DFT results

## Cd₃GaN [Pm3̄m, cubic]
PET-OMat-S (machine-learned potential) results
remark: without LO-TO splitting
highest-frequency Γ mode without LO–TO splitting: 325 1/cm